Calculated properties

NbSi3C4 (space group R3m) by vdW-DF3-opt2 → density of states within about 0.2 eV of the Fermi energy 0.392 states/eV per atom
La4RhAg3 (space group Pmm2), (100) biaxial strain, ε = -2.25% by DFT (PBEsol) → density of states within about 0.2 eV of the Fermi energy 0.952 states/eV per atom, energy relative to the unstrained structure 6.159 meV per atom, half-trace of the in-plane stress tensor (compression negative) -1.569 GPa
Ag4Pt (space group R-3m) by DFT (LDA) → density of states within about 0.2 eV of the Fermi energy 0.296 states/eV per atom
Ti3NbCu2 (space group P4/mmm) by DFT (LDA) → density of states within about 0.2 eV of the Fermi energy 1.465 states/eV per atom
Sr2RuCuZn6 (space group C2/m), +3% biaxial strain in the (001) plane, other dimensions held by WC → density of states within about 0.2 eV of the Fermi energy 0.427 states/eV per atom
Nb7Sn (space group I4/mmm) by DFT (r2SCAN) → density of states within about 0.2 eV of the Fermi energy 1.139 states/eV per atom
Pt2Co5Cu (space group Cmmm) by MS-B86bl → density of states within about 0.2 eV of the Fermi energy 0.807 states/eV per atom, spin polarization near E_F -60.85 %, largest atomic spin magnetic moment 1.921 μ_B
ordered Ta0.1Nb0.9 (space group P4/mmm) by LAK (remark: doubtful: the k-mesh, or the interpolation on it, may be too coarse) → density of states within about 0.2 eV of the Fermi energy 1.466 states/eV per atom
LiTmNiSn (space group F-43m) by PBEsol+SOC → density of states within about 0.2 eV of the Fermi energy 2.462 states/eV per atom, largest atomic spin magnetic moment 1.309 μ_B, largest single-atom μ_orb (magnitude) 2.433 μ_B
AgCo4Ni3 (space group C2/m) by DFT (PBEsol) → density of states within about 0.2 eV of the Fermi energy 1.157 states/eV per atom, spin polarization near E_F -73.75 %, largest atomic spin magnetic moment 1.670 μ_B
IrCuAl2 (space group Cmme) by hybrid DFT (HSE06) → density of states within about 0.2 eV of the Fermi energy 0.049 states/eV per atom
PbCd2SnS4 (space group Pmmm) by DFT (LDA) → density of states within about 0.2 eV of the Fermi energy 0.169 states/eV per atom
Cu2SiSe4 (space group I-42m), (110) biaxial strain, ε = +0.8% by DFT (PBEsol) → density of states within about 0.2 eV of the Fermi energy 0.731 states/eV per atom, energy relative to the unstrained structure 0.501 meV per atom, half-trace of the in-plane stress tensor (compression negative) 0.509 GPa
Ti2Co4Al3 (space group P-3m1) by r2SCAN+rVV10 → density of states within about 0.2 eV of the Fermi energy 0.433 states/eV per atom, spin polarization near E_F 17.68 %, largest atomic spin magnetic moment 1.263 μ_B
Zr2CoNiSi2 (space group C2/m), [100] axis strained uniaxially by +0.75% by OFR2 → density of states within about 0.2 eV of the Fermi energy 0.597 states/eV per atom
IrZn7 (space group Fm-3m) by DFT (PBEsol) → density of states within about 0.2 eV of the Fermi energy 0.423 states/eV per atom
NbSn2S5Se (space group P3m1) by hybrid DFT (HSE06) → density of states within about 0.2 eV of the Fermi energy 0.198 states/eV per atom
CoNi2Zn (space group P4/mmm) by MS2 → density of states within about 0.2 eV of the Fermi energy 0.663 states/eV per atom, average electron speed at the Fermi level 3.656 10⁵ m/s, spin polarization near E_F -52.36 %, largest atomic spin magnetic moment 1.976 μ_B
CrPt7 (space group Fm-3m) by PBEsol+SOC → density of states within about 0.2 eV of the Fermi energy 1.452 states/eV per atom, largest atomic spin magnetic moment 2.936 μ_B, largest single-atom μ_orb (magnitude) 0.164 μ_B
Fe5Si (space group P-62m) by DFT (PBEsol) → density of states within about 0.2 eV of the Fermi energy 1.145 states/eV per atom, spin polarization near E_F 16.18 %, largest atomic spin magnetic moment 0.955 μ_B
L12 Pt3Sn (space group Pm-3m), +3.6% shear deformation between [110] and [001] by DFT (PBEsol) → density of states within about 0.2 eV of the Fermi energy 0.310 states/eV per atom, average electron speed at the Fermi level 3.015 10⁵ m/s, energy relative to the unstrained structure 4.909 meV per atom, tangential stress 2.850 GPa
TaPt6Sb (space group P4/mmm) by optB86b-vdW → density of states within about 0.2 eV of the Fermi energy 0.749 states/eV per atom
Hf5TaAg2 (space group P-4m2), -1.2% uniaxial strain along [001] by hybrid DFT (HSE06) → density of states within about 0.2 eV of the Fermi energy 0.698 states/eV per atom, energy relative to the unstrained structure 2.054 meV per atom, uniaxial stress σ (positive in tension) -2.741 GPa
CsRbRuCl4Br2 (space group I-4m2) by DFT (r2SCAN) (remark: doubtful: the run may have ended in a false, metastable or unconverged electronic or spin state) → density of states within about 0.2 eV of the Fermi energy 0.506 states/eV per atom, spin polarization near E_F -100 %, elastic stiffness coefficient c11 -26.63 GPa, elastic stiffness coefficient c12 58.36 GPa